Si(110)–SiO2 interface, interstitial H (charge -1; 0.1 Å into the Si from the interface; nearest its centre are H at 0.0 Å, Si at 1.5 Å and O at 2.3 Å) in a stack | PBEsol on HSE06 geometries (remark: atoms' shifts narrowly missed their lab check; one small model of the interface) | defect-induced initial-state Si 2p binding-energy shift for one atom 3.1 Å from the defect center (higher-valued of 2 site types at that distance) -0.28 eV | initial-state contribution to the defect-induced O 1s binding-energy shift of an atom 3.2 Å from the defect's center -0.24 eV | initial-state contribution to the defect-induced O 1s binding-energy shift of an atom 3.4 Å from the defect's center -0.35 eV | initial-state contribution to the defect-induced Si 2p binding-energy shift of an atom 3.4 Å from the defect's center -0.71 eV | initial-state contribution to the defect-induced O 1s binding-energy shift of an atom 3.5 Å from the defect's center -0.34 eV | initial-state contribution to the defect-induced Si 2p binding-energy shift of an atom 3.5 Å from the defect's center -0.37 eV
isolated system of one neutral argon atom and one neutral mercury atom, lowest-lying state found, taken as positive with the positive pole at Hg | scalar-relativistic r²SCAN | dipole moment μ at an interatomic distance of 0.3 Å 3.66 D | dipole moment μ at an interatomic distance of 0.35 Å 3.82 D | dipole moment μ at an interatomic distance of 0.4 Å 3.73 D | dipole moment μ at an interatomic distance of 0.45 Å 2.33 D | dipole moment μ at an interatomic distance of 0.5 Å -0.66 D | dipole moment μ at an interatomic distance of 0.6 Å -3.94 D
AlF2 adsorbed on Al-terminated Al3Ta(110) | r²SCAN+rVV10//rev-vdW-DF2 (remark: the same calculation in rev-vdW-DF2 missed its lab check) | formation energy referenced to solid Al and gas-phase HF and H2 -3.81 eV
gas-phase ion-pair formation e⁻ + SnMe(OH) → Sn(OH)⁺ + CH3⁻ + e⁻ | r²SCAN-D4//ωB97X-D3(BJ) (remark: not checked against measurements) | E_th (thermochemical, 0 K) 9.20 eV
amorphous In-Ga-Zn oxide (In:Ga:Zn = 5:1:3), O atom (bonded to 2 In and 1 Zn; to 2 In, 1 Ga and 1 Zn without the defect; 1.68 Å from the defect) at an O vacancy holding one H (charge +1; as H on metal; the missing O was bonded to 3 In and 1 Zn; nearest metals In at 2.0 Å, In at 2.2 Å, Zn at 2.2 Å, In at 2.7 Å and In at 3.5 Å) | HSE06 on r²SCAN geometries (remark: such values missed their lab check; a learned potential made the glass) | electric quadrupole coupling constant C_Q of the O-17 nucleus 3.11 MHz
IrAl [Pm-3m], substitutional Pd on the Ir sublattice at an anti-phase boundary on (110), displacement vector 1/2[1-11], after lateral displacement from the ideal structure | r2SCAN meta-GGA (remark: not checked against measurements) | segregation energy at the site closest to the fault plane (negative = bound) -0.775 eV
reduced-density amorphous SiO2, one HCl molecule, most stable site in a single supercell, center 3.27 Å from the nearest unperturbed host atom, shortest guest–host distance d(H–O) = 2.00 Å, static | r²SCAN+rVV10 (remark: the glass is a bond-switching model) | sum of the net Bader charges of the molecule's atoms -0.01 e | molecular bond length 1.291 Å | largest atomic displacement u_max (glass atoms only) 0.04 Å | E_strain (glass) 0.02 eV
V_O in amorphous In-Ga-O (In:Ga = 1:2 at. ratio), realization no. 3 of the 180-atom cell | HSE06 + transition-state theory with r²SCAN prefactors (remark: a learned potential made the glass; not checked against measurements) | activation energy of the defect's diffusivity at charge +2, 100 to 400 °C 1.00 eV | log10 of the pre-exponential factor of the diffusion coefficient in cm²/s, q = +2, from 100 to 400 °C -1.1
LiNbO3 [R3c], LiNbO3-type structure, in compression along [10-10], other stresses relaxed | r2SCAN meta-GGA (remark: past the first instability in r2SCAN) | transverse strain along [-12-10] at 18% compressive strain 3.2 % | transverse strain along [-12-10] at 20% compressive strain 3.6 % | transverse strain along [-12-10] at 21% compressive strain 3.7 % | transverse strain along [-12-10] at 22% compressive strain 3.9 %
gas-phase dissociative ionization e⁻ + Ir(EtCp)(C2H4) → Ir(EtCp) + C2H4⁺ + 2 e⁻ | B2GP-PLYP-D3(BJ)//ωB97X-D3(BJ) (remark: not checked against measurements) | E_th (thermochemical, 0 K) 13.49 eV
2H-AlN, Ge substitutional on N, energetically preferred configuration in each charge state | HSE06 hybrid DFT (remark: not checked against measurements) | lowest principal elastic dipole moment at charge +1 and E_F = E_v (positive sign: defect expands the lattice) 17.7 eV | P_2 (principal elastic dipole components ordered P_1 ≤ P_2 ≤ P_3, positive = expansive), q = +1, E_F = E_VBM 23.4 eV | largest elastic dipole eigenvalue at charge +1, Fermi energy at the valence-band maximum (positive if the lattice expands) 26.2 eV
wurtzite GaN alloyed with Sc at 50% of the cation sites, (0001) film, in-plane biaxial strain -1%, a single quasi-random Ga24Sc24N48 configuration, best (lowest) unconstrained path found for reversing P in 48 f.u. | GGA-PBEsol (remark: not checked against measurements) | energy barrier to polarisation reversal, ΔE_b 69.0 meV per formula unit
single W atom on a freestanding 1L graphene sheet with no defects | rev-vdW-DF2 on r²SCAN+rVV10 geometries (remark: not checked against measurements; assumes that the spin changes freely) | penetration barrier through the sheet from the landing site 5.02 eV
amorphous indium zinc oxide with an atomic In:Zn ratio of 2:1, O atom (bonded to 4 In at 2.13 to 2.38 Å), no defects, quench #2 | r²SCAN with semicore states (remark: such values missed their lab check; a learned potential made the glass) | electric quadrupole coupling constant C_Q of the O-17 nucleus 1.81 MHz
clean Ru(0001), C atom (in C14H17Ru; bonded to H, 2 C and Ru; one of 5 alike) of the adsorbed product of the step Ru(EtCp)2 → C14H17Ru* + H* (Ru(EtCp)2 dissociates at a C-H bond of an ethyl's CH3), surface concentration Γ = 0.99 nm⁻² | r²SCAN ΔSCF on r²SCAN+rVV10 geometries (remark: not checked against measurements; the product may have lower forms; the hole is probably overscreened in this small cell; a charge-transfer final state, so the main line may lie higher) | C 1s binding energy shift relative to C bonded to H, 2 C and Ru in gas-phase Ru(EtCp)2 (1.43, 1.43 and 2.18 Å from its heavy neighbors), with the adsorbate-free surface's work function added 0.68 eV | final-state (screening) part of the C 1s shift (relative to C bonded to H, 2 C and Ru in gaseous Ru(EtCp)2, 1.43, 1.43 and 2.18 Å from its heavy neighbours, after adding the adsorbate-free surface's work function) -1.57 eV
unsupported 5-cation-layer (111) slab cleaved from ferroelectric o-Hf0.5Zr0.5O2 (Pca21), polarization along the c axis, alternating Hf/Zr layers, coverage of 4 HF per 45 Å² on each surface | PBEsol on r²SCAN+rVV10 geometries (remark: not checked against measurements; some molecules are loosely bound and turn easily; sensitive to the arrangement of H) | difference in vacuum energy level, positively poled face minus negatively poled face -2.99 eV